Simulation summary

LiScSi₂O₆ pyroxene (110) surface [C2/c, no. 15]
functional: r²SCAN
surface energy: 0.9 J m⁻²

PtTe₇Se₃₂ (11̄0) surface [P1, no. 1]
functional: r2SCAN+rVV10
surface energy: 0.2 J m⁻²

CuAlSnS₄ (copper aluminum tin sulfide) [Imma, no. 74], (011)-oriented surface
functional: r²SCAN
surface energy: 0.5 J m⁻²

Na₂BaMnV₂O₈ (011̄2) surface [P3̄, no. 147]
functional: r2SCAN+U
surface energy: 0.6 J m⁻²

BiCu₄Al₃(SO₄)₈ (100) surface [C2/m, no. 12]
functional: r²SCAN
surface energy: 0.2 J m⁻²

NaMnCl₄ (sodium manganese chloride) [C2/c, no. 15], (403̄)-oriented surface
functional: r2SCAN+rVV10
remark: perhaps lowered by a distortion
surface energy: 0.2 J m⁻²

Ti₁₀O₁₃ (titanium oxide) [C2/m, no. 12], (403̄)-oriented surface
functional: PBEsol
surface energy: 1.2 J m⁻²

Dy2Ta3Ge4 [Pnma], (010) surface
functional: r²SCAN
surface energy: 1.6 J m⁻²

Tm-Pt-Cu compound TmPt₂Cu [P4/mmm, no. 123], (212)-oriented surface
functional: r²SCAN
surface energy: 1.7 J m⁻²

La₂WN₃ (lanthanum tungsten nitride) [Immm, no. 71], (101)-oriented surface
functional: r²SCAN
surface energy: 1.3 J m⁻²

MgHf4N5 [C2/m], (201) surface
functional: r²SCAN
surface energy: 1.7 J m⁻²

C54 TiGe2 [Fddd], (311) surface
functional: r²SCAN
surface energy: 1.3 J m⁻²

CaSc₂O (calcium scandium oxide) [R3̄m, no. 166], (101̄1)-oriented surface
functional: r²SCAN
remark: perhaps lowered by a distortion
surface energy: 0.7 J m⁻²

YWC₂ (yttrium tungsten carbide) [Pnma, no. 62], (102)-oriented surface
functional: r²SCAN
surface energy: 1.9 J m⁻²

Cs2Mo3O10 [C2/c], (110) surface
functional: r²SCAN
surface energy: 0.1 J m⁻²

Tl₂HgSiTe₄ (310) surface [I4̄2m, no. 121]
functional: r²SCAN
surface energy: 0.2 J m⁻²

Zr₂Si (zirconium silicide) [I4/mcm, no. 140], (211)-oriented surface
functional: r²SCAN
surface energy: 2.1 J m⁻²

Mg-Ir-In compound MgIrIn [Pmmm, no. 47], (111)-oriented surface
functional: r²SCAN
surface energy: 1.2 J m⁻²

kotulskite (PdTe) [P6₃/mmc, no. 194], (202̄1)-oriented surface
functional: r²SCAN
surface energy: 0.5 J m⁻²

Mg2CdWO6 [P21], (011) surface
functional: r²SCAN
surface energy: 1.2 J m⁻²

N-melilite (Y₂Si₃O₃N₄), (101)-oriented surface
functional: r²SCAN
surface energy: 1.7 J m⁻²

MnV₂O₅ (manganese vanadium oxide) [Cmcm, no. 63], (010)-oriented surface
functional: r2SCAN+U+rVV10
surface energy: 0.9 J m⁻²

Ta-Nb-Ru compound Ta₃Nb₂Ru [Imma, no. 74], (011)-oriented surface
functional: r²SCAN
surface energy: 2.8 J m⁻²

ordered AgCd₀.₅Zn₀.₅ (102) surface [P4/mmm, no. 123]
functional: r²SCAN
surface energy: 0.9 J m⁻²

Y₂Hf₂O₇ pyrochlore (111) surface
functional: r²SCAN
surface energy: 1.1 J m⁻²

Zr₈C₂O (110) surface [C2/m, no. 12]
functional: r2SCAN+rVV10
surface energy: 2.1 J m⁻²

CsAs₂Te₄ (001) surface [P1, no. 1]
functional: r²SCAN
surface energy: 0.1 J m⁻²

AlB2-type NbB₂ (101̄1) surface
functional: LDA
surface energy: 2.3 J m⁻²

Ca₄Ta₆O₁₉ (calcium tantalum oxide) [I23, no. 197], (211)-oriented surface
functional: r²SCAN
surface energy: 1.0 J m⁻²

C₆O₂N₄F₆ (010) surface [P2₁/c, no. 14]
functional: r2SCAN+rVV10
surface energy: 0.1 J m⁻²

Tb-Ir-Cu compound Tb₂Ir₂Cu [Immm, no. 71], (001)-oriented surface
functional: r²SCAN
surface energy: 1.4 J m⁻²

Hf₂Sb₃Te (010) surface [Pnnm, no. 58]
functional: r2SCAN+rVV10
surface energy: 0.8 J m⁻²